Calculated properties

| crystal | symmetry | case | functional | remark | result |
|---|---|---|---|---|---|
| (001)-oriented ordered Ga0.75Al0.25N surface | Pm | outermost layer GaN, subsurface GaN and AlN and, on the other side, outermost layer GaN, subsurface AlN | r²SCAN | - | γ_avg 1.89 J/m^2; position of filled surface states above the valence band edge 0.18 eV; lowest empty surface level below the bottom of the conduction band 0.30 eV; average of the principal surface stresses (mean of both faces, tension positive) -1.5 N/m |
| (110)-oriented CsAgO surface | I4/mmm | outermost layer 2 Cs, subsurface AgO2, from the bulk band edges | r2SCAN+rVV10 | - | ionization potential 3.04 eV |
| ScSnSe3 | Cmc21 | - | r2SCAN+rVV10 | - | cell volume per atom 25.9 Å³ per atom |
| Al(OH)2Br·2H2O | C2/c | (100) surface, ending in half a plane of H over half a plane of H and O, from the bulk band edges | r2SCAN+rVV10 | - | ionization potential 6.56 eV |
| Y2O3 | Ia-3 | La migration by the interstitial mechanism, bixbyite, charge +3 | HSE | - | 3D migration barrier 1.86 eV |
| titanium pyroarsenate | C2/c | Ti-site vacancy (V_Ti), in the growth that favours it most | r2SCAN with HSE06 band edges | further charges may be stable | defect formation energy at the valence band maximum (q = +4) 0.88 eV; defect formation energy at the valence band maximum (q = +2) 3.46 eV; defect formation energy at the valence band maximum (q = +1) 5.44 eV; defect formation energy at the valence band maximum (q = 0) 7.32 eV; defect formation energy at the valence band maximum (q = -1) 10.32 eV; defect formation energy at the valence band maximum (q = -2) 12.15 eV |
| (001)-oriented ordered CdGe0.5Si0.5P2 surface | I-4 | outermost layer a half layer of P, subsurface CdSi, from the bulk band edges | HSE | - | electron affinity χ 3.93 eV |
| zinc-blende indium phosphide | F-43m | H–Be complex (H_i–Be_In) | HSE | - | binding energy of the complex for Be_In^{-1} + H_i^{+1} ⇌ (Be_In-H_i)^{0} (positive = bound) 0.87 eV |